Calculated properties

Task: estimate the mBEEF result for Co2RuSi2 [I4/mmm].
Answer: energy of formation -0.1 eV/atom